Computed values

Within r2SCAN, a neutral Ta interstitial in trigonal MoP3TaW (space group #156) (vs. pure elements, 24 atoms/cell) is found to have a ΔE_f of 6.92 eV.
A neutral missing N atom (next to 2 Ge and 1 Si) in rhombohedral Ge3N8Si3 (space group #146) (vs. pure elements, 28 atoms/cell) was studied in SevenNet-0 (machine-learned potential), where its ΔE_f equals 2.50 eV.
Within revPBE, neutral Ge on the Si site (site 3 of 3) in rhombohedral Ge7Si3 (space group #160) (in the germanium-rich limit, using a cell of 40 atoms) (remark: doubtful: it includes the strain energy of another functional's geometry) is found to have a ΔE_f of 0.19 eV.
Within LDA, neutral Hg on the As site (site 2 of 2) in aktashite (As4Cu6Hg3S12) (vs. pure elements, 25 atoms/cell) (remark: doubtful: it includes the strain energy of another functional's geometry) is found to have a ΔE_f of 0.78 eV.
A neutral missing O atom (4-fold site) in rhombohedral Al2GaInO6 (space group #146) (vs. pure elements, 40 atoms/cell) was studied in MACE-MPA-0 (machine-learned potential), where its ΔE_f equals 5.32 eV.
A neutral Ga interstitial in trigonal GaIn2N3 (space group #156) (vs. pure elements, 36 atoms/cell) was studied in PET-OMat-S (machine-learned potential), where its ΔE_f equals 3.38 eV.
Within r²SCAN+SOC, a neutral missing W atom in orthorhombic tungsten tetraboride (space group #71) ((001) biaxial strain ε = +1.5%, 40-atom cell, W-rich limit) (remark: doubtful: it includes the strain energy of another functional's geometry) is found to have a ΔE_f of 4.46 eV.
Within MACE-MPA-0+D3(BJ) (machine-learned potential), a neutral missing O atom (site 1 of 3) in monoclinic GeO8Si3 (space group #12) (vs. pure elements, 36 atoms/cell) is found to have a ΔE_f of 6.10 eV.
A neutral missing Al atom (site 3 of 3) in orthorhombic Al6TaTi (space group #65) (vs. pure elements, 32 atoms/cell) was studied in PBE (remark: doubtful: it includes the strain energy of another functional's geometry), where its ΔE_f equals 2.12 eV.
A neutral missing O atom (site 3 of 3) in orthorhombic silicon dioxide (space group #46) (in the silicon-rich limit, using a cell of 36 atoms) was studied in LDA (remark: doubtful: it relaxed to a cell whose proportions differ from the given one's by over 8%), where its ΔE_f equals 1.15 eV.
Within PBEsol, a neutral missing Sn atom (site 2 of 2) in orthorhombic GeO8SiSn2 (space group #35) (vs. pure elements, 24 atoms/cell) (remark: doubtful) is found to have a ΔE_f of 10.65 eV.
A neutral missing N atom (site 1 of 2) in orthorhombic magnesium germanium nitride (space group #33) (vs. pure elements, 32 atoms/cell) was studied in LDA, where its ΔE_f equals 3.77 eV.
A neutral La vacancy in FeB-type LaSi (space group Pnma) (32-atom cell, Si-rich) was studied in r2SCAN, where its ΔE_f equals 1.39 eV.
A neutral missing Al atom (next to 3 As and 1 P) in rhombohedral Al2AsP (space group #160) (+1% equibiaxial strain in (0001) ∥ cubic {111}, supercell size: 64 atoms, pure elemental reservoirs) was studied in PBE+D3(BJ) (remark: doubtful: it includes the strain energy of another functional's geometry), where its ΔE_f equals 4.33 eV.
Within PET-OMat-S (machine-learned potential), a neutral missing Li atom in tetragonal HgI4Li2 (space group #111) (vs. pure elements, 28 atoms/cell) is found to have a ΔE_f of 3.05 eV.
Within PW91, neutral Ti on the vanadium site in orthorhombic Co2Si2TiV (space group #31) (vs. pure elements, 24 atoms/cell) (remark: doubtful: it includes the strain energy of another functional's geometry) is found to have a ΔE_f of -0.67 eV.
A neutral O interstitial in rhombohedral Mg3O4Zn (space group #166) (vs. pure elements, 32 atoms/cell) was studied in LDA (remark: doubtful: it includes the strain energy of another functional's geometry), where its ΔE_f equals 1.47 eV.
Within PET-OMAD-S (machine-learned potential), neutral Bi on the Te site (next to 2 Bi and 1 Sb) in a sheet of BiSbTe3 (vs. pure elements, 20 atoms/cell) is found to have a ΔE_f of 0.73 eV.
Within MACE-MPA-0 (machine-learned potential), a neutral missing Ir atom in tetragonal IrK4O4 (space group #87) (vs. pure elements, 36 atoms/cell) is found to have a ΔE_f of 5.29 eV.
A neutral missing Al atom (site 1 of 3) in monoclinic Al3GaIn2N6 (space group #8) (vs. pure elements, 36 atoms/cell) was studied in MACE-MPA-0+D3(BJ) (machine-learned potential), where its ΔE_f equals 8.99 eV.
A neutral missing Ni atom in rhombohedral CoNiSi4 (space group #166) (vs. pure elements, 24 atoms/cell) was studied in PET-OMat-S (machine-learned potential), where its ΔE_f equals 2.73 eV.
A neutral missing N atom (site 2 of 2) in beta-silicon nitride (in the silicon-rich limit, using a cell of 28 atoms) was studied in PBEsol, where its ΔE_f equals 3.35 eV.
Neutral Ta on the Mo site (site 2 of 2) in orthorhombic Mo2ReS8Ta (space group #25) (vs. pure elements, 24 atoms/cell) was studied in PBE+D3(BJ), where its ΔE_f equals -0.48 eV.
Within RPBE, a neutral Cd-on-Zn antisite (site 3 of 4) in CdZn4S4Se (space group Cm) (30-atom cell, from the pure elements) (remark: doubtful: it includes the strain energy of another functional's geometry) is found to have a ΔE_f of 0.49 eV.
Neutral P on the Sb site in rhombohedral As2In4PSb (space group #160) (vs. pure elements, 32 atoms/cell) was studied in rSCAN (remark: doubtful: it includes the strain energy of another functional's geometry), where its ΔE_f equals -0.45 eV.
Neutral Ga on the Y site in cubic AlC2GaY6 (space group #225) (vs. pure elements, 30 atoms/cell) was studied in r2SCAN, where its ΔE_f equals 2.07 eV.
Within PBE, neutral O at an interstitial site in rhombohedral AsPSnZn (space group #160) (vs. pure elements, 28 atoms/cell) is found to have a ΔE_f of -1.66 eV.
Within revPBE, a neutral missing C atom in trigonal CHf2N2Zr (space group #164) (vs. pure elements, 24 atoms/cell) (remark: doubtful: it includes the strain energy of another functional's geometry) is found to have a ΔE_f of 1.96 eV.
Neutral Ga on the Al site (site 2 of 2) in orthorhombic Al3Ga2P5 (space group #44) (vs. pure elements, 30 atoms/cell) was studied in PET-MAD-S 1.6+D3(BJ) (machine-learned potential), where its ΔE_f equals 0.39 eV.
A neutral P vacancy (site 2 of 3) in Ga2PAs (space group Pm) (24-atom cell, from the pure elements) was studied in LDA (remark: doubtful: it includes the strain energy of another functional's geometry), where its ΔE_f equals 3.26 eV.
A neutral Cd-on-Se antisite in Cd3S2Se (space group P3m1) (24-atom cell, from the pure elements) was studied in SevenNet-l3i5+D3(BJ) (machine-learned potential), where its ΔE_f equals 2.94 eV.
Within MACE-MPA-0+D3(BJ) (machine-learned potential), a neutral missing O atom in orthorhombic sodium selenate (space group #70) (vs. pure elements, 28 atoms/cell) is found to have a ΔE_f of 1.60 eV.